DFT results

Calculations on the band of the antisymmetric C-H stretch of CH3 bonded to N (the lower in wavenumber of 2 such; one mode per cell) at the reacting site after the step SiMe3(NMe2) → SiMe3* + NMe2* on bare monoclinic ZrO2(-111) (1.3 nm² cell) with DFT (PBEsol) (remark: not checked against measurements; the product may have lower forms; rough, from few k-points) yield an in-plane infrared intensity Ix + Iy per cell of 91 km/mol.
Calculations on the band of the antisymmetric C-H stretch of CH3 bonded to Ga (4 modes per cell) at the reacting site after the step Hf-O-H* + GaMe3 → Hf-O-GaMe2* + CH4 (earlier: HfCl4 binds at O-H and loses Cl as HCl, then H2O replaces the grafted group's Cl with OH, releasing HCl (three times)) on α-cristobalite SiO2(101) with a single-silanol density of 4.9 nm⁻² (supercell cross-section 1.6 nm²) with DFT (PBEsol) (remark: not checked against measurements; the product may have lower forms) yield an absolute IR intensity A per cell (E-field perpendicular to the surface) of 7.3 km/mol.
Calculations on the band of the Ge-H stretch of GeH2 bonded to C and Si (the lower in wavenumber of 2 such; one mode per cell) at the reacting site after the step GeH3CH3(g) → GeH2CH3* + H* (at the two atoms of one dimer (bare Si and bare Si)) on clean (2 × 1) Si(001) surface (supercell cross-section 2.4 nm²) with rev-vdW-DF2 (remark: not checked against measurements; the product may have lower forms) yield an absolute IR intensity A per cell (E-field perpendicular to the surface) of 0.8 km/mol.
With rev-vdW-DF2, we obtain for the band of the skeletal bend at C bonded to two C and N (mixed with the skeletal bend at CH bonded to two C and Ru; the 3rd highest in wavenumber of 3 such; one mode per cell) at the reacting site after the step aniline → NHPh* + H* (aniline dissociates at a bond to H) on pristine Ru(0001) slab (supercell cross-section 1.0 nm²) (remark: not checked against measurements; the product may have lower forms) an absolute IR intensity A per cell (E-field perpendicular to the surface) of 0.3 km/mol.
Calculations on the band of the antisymmetric C-H stretch of CH3 bonded to N (the higher in wavenumber of 2 such; 5 modes per cell) at the reacting site after the step O-H* + Hf(NMe2)4 → O-Hf(NMe2)3* + HNMe2 on AlN(10-10) passivated with one OH group on every outermost Al and one H atom on every outermost N (supercell cross-section 0.9 nm²) with DFT (PBEsol) (remark: not checked against measurements; the product may have lower forms; rough, from few k-points) yield an in-plane infrared intensity Ix + Iy per cell of 110 km/mol.
Calculations on the band of the torsion of CH3 bonded to N (mixed with the skeletal bend at Hf bonded to three N and O; 2 modes per cell) at the reacting site after the step O-H* + Hf(NMe2)4 → O-Hf(NMe2)3* + HNMe2 on Si0.5Ge0.5(100) in which the dimer Si carries OH and the dimer Ge carries H, alternating sides along the row (supercell cross-section 1.2 nm²) with DFT (PBEsol) (remark: not checked against measurements; one random arrangement of the alloy; the product may have lower forms) yield an absolute IR intensity A per cell (E-field perpendicular to the surface) of 0.8 km/mol.
Calculations on the band of the O-H stretch of OH bonded to Hf (one mode per cell) at the reacting site before the step O-H* + Si2Cl6 → O-Si(SiCl3)Cl2* + HCl (SiCl3 = trichlorosilyl) on hydroxylated monoclinic HfO2(-111), with 2.3 terminal OH and 2.3 bridging OH per nm² (1.3 nm² cell) with r²SCAN+rVV10 (remark: not checked against measurements) yield an absolute IR intensity A per cell (E-field perpendicular to the surface) of 13 km/mol.
With DFT (PBEsol), we obtain for the band of the symmetric Mo-O stretch of O bonded to In and Mo (one mode per cell) at the reacting site after the step MoO2Cl2 → MoO2Cl* + Cl* on bare InAs(110) (1.6 nm² cell) (remark: not checked against measurements; the product may have lower forms) an absolute IR intensity A per cell (E-field perpendicular to the surface) of 0.0 km/mol.
Calculations on the band of the O-H stretch of hydrogen-bonded OH bonded to Ga and In (one mode per cell) at the reacting site before the step O-H* + HfCl4 → O-HfCl3* + HCl on a-InGaZnO4 with 6.9 surface OH sites per nm² (supercell cross-section 1.2 nm²) with rev-vdW-DF2 (remark: not checked against measurements; one small patch, and a learned potential made the glass) yield an absolute IR intensity A per cell (E-field perpendicular to the surface) of 7.8 km/mol.
Calculations on the band of the N-H stretch of NH bonded to three Mo (one mode per cell) at the reacting site after the step NH2* → NH* + H* (earlier: NH2 is adsorbed alone) on pristine Mo(110) slab (supercell cross-section 1.1 nm²) with rev-vdW-DF2 (remark: not checked against measurements; the product may have lower forms) yield an absolute IR intensity A per cell (E-field perpendicular to the surface) of 18 km/mol.
With r²SCAN+rVV10, we obtain for the band of the S-C stretch of CH2 bonded to C and S (one mode per cell) at the reacting site after the step EtSH → SEt* + H* (EtSH dissociates at a bond to H) on pristine W(110) slab (supercell cross-section 1.1 nm²) (remark: not checked against measurements; the product may have lower forms) an absolute IR intensity A per cell (E-field perpendicular to the surface) of 0.3 km/mol.
With DFT (PBEsol), we obtain for the band of the antisymmetric deformation of CH3 bonded to Ir (mixed with the antisymmetric deformation of CH3 bonded to Pt; 2 modes per cell) at the reacting site after the step Pt(MeCp)Me3 → Pt(MeCp)Me2* + Me* on bare Ir(111) (1.0 nm² cell) (remark: not checked against measurements; other bonds also changed, which the equation doesn't show; the product may have lower forms) an absolute IR intensity A per cell (E-field perpendicular to the surface) of 1.6 km/mol.
With r²SCAN+rVV10, we obtain for the band of the rock of NH2 bonded to Si (mixed with the bend of CH bonded to two C and Ru; 2 modes per cell) at the reacting site after the step N-H* + RuCp2 → N-Ru(C5H5)* + CpH on β-Si3N4(0001) with surface densities of 6.0 nm⁻² for NH2 and 6.0 nm⁻² for NH (supercell cross-section 1.5 nm²) (remark: not checked against measurements; the product may have lower forms) an absolute IR intensity A per cell (E-field perpendicular to the surface) of 43 km/mol.
Calculations on the band of the antisymmetric deformation of CH3 bonded to C (the higher in wavenumber of 2 such; 3 modes per cell) at the reacting site after the step ZnEt2 → ZnEt* + Et* on pristine Rh(111) slab (supercell cross-section 1.0 nm²) with DFT (PBEsol) (remark: not checked against measurements; the product may have lower forms) yield an absolute IR intensity A per cell (E-field perpendicular to the surface) of 1.4 km/mol.
With DFT (PBEsol), we obtain for the band of the Ga-Cl stretch of Cl bonded to Ga (one mode per cell) at the reacting site after the step MoO2Cl2 → MoO2Cl* + Cl* on clean GaAs(110) slab (supercell cross-section 1.4 nm²) (remark: not checked against measurements; the product may have lower forms; rough, from few k-points) an in-plane infrared intensity Ix + Iy per cell of 49 km/mol.
Calculations on the band of the bend of SiH bonded to Ge and two Si (2 modes per cell) at the reacting site after the step SiH2Cl2(g) → SiHCl2* + H* (at the two atoms of one dimer (bare Si and bare Si)) on clean Si0.75Ge0.25(001)-2×1 (2.4 nm² cell) with DFT (PBEsol) (remark: not checked against measurements; the product may have lower forms) yield an absolute IR intensity A per cell (E-field perpendicular to the surface) of 0.7 km/mol.
Calculations on the band of the Ge-S stretch of SH bonded to Ge (mixed with the Ge-S stretch of S bonded to Ge and Si; 2 modes per cell) at the reacting site after the step S-H* + SiMe3(NMe2) → S-SiMe3* + HNMe2 on (2×1)-reconstructed Ge(100) surface with each dimer capped by one SH and one H and all SH on the same side of the row (supercell cross-section 1.3 nm²) with rev-vdW-DF2 (remark: not checked against measurements; the product may have lower forms) yield an absolute IR intensity A per cell (E-field perpendicular to the surface) of 8.8 km/mol.
Calculations on the band of the rock of CH3 bonded to Si (the highest in wavenumber of 3 such; 3 modes per cell) at the reacting site after the step SiMe3(NMe2) → SiMe3* + NMe2* on pristine Ag(111) slab (supercell cross-section 1.2 nm²) with rev-vdW-DF2 (remark: not checked against measurements; the product may have lower forms) yield an absolute IR intensity A per cell (E-field perpendicular to the surface) of 57 km/mol.
With DFT (PBEsol), we obtain for the band of the C-O stretch of CO bonded to Mo (the lower in wavenumber of 2 such; 4 modes per cell) at the reacting site after the step Mo(CO)6 → Mo(CO)5* + CO* on bare Al(111) (1.1 nm² cell) (remark: not checked against measurements; the product may have lower forms) an absolute IR intensity A per cell (E-field perpendicular to the surface) of 16 km/mol.
Calculations on the band of the symmetric C-H stretch of CH3 bonded to Si (3 modes per cell) at the reacting site before the step O-SiMe3* + TiCl4 → O-TiCl3* + SiMe3Cl (earlier: SiMe3(NMe2) binds at O-H and loses NMe2 as HNMe2) on hydroxylated α-Al2O3(0001) (15.3 bridging OH/nm²) (supercell cross-section 1.4 nm²) with r²SCAN+rVV10 (remark: not checked against measurements) yield an absolute IR intensity A per cell (E-field perpendicular to the surface) of 2.7 km/mol.
Calculations on the band of the rock of CH3 bonded to N (the 2nd highest in wavenumber of 3 such; one mode per cell) at the reacting site after the step SiMe3(NMe2) → SiMe3* + NMe2* on bare β-Ga2O3(010) (1.4 nm² cell) with r²SCAN+rVV10 (remark: not checked against measurements; the product may have lower forms) yield an absolute IR intensity A per cell (E-field perpendicular to the surface) of 0.1 km/mol.